First-principles data

the reaction ScCp2Cl* + H* → ScCp2* + HCl* on Al/Sc-terminated Al3Sc(111) precovered with 10.3 H per nm², 2.03 nm² cell / rev-vdW-DF2 (remark: the saddle has no imaginary mode on a rigid slab) / d(Sc–Cl) at the transition state for the bond being cleaved: 3.02 Å / Cl-H bond length in the transition state (forming bond): 1.38 Å / net Bader charge of the adsorbate at the transition state: 0.35 e / ZPE difference between transition state and initial state: -0.02 eV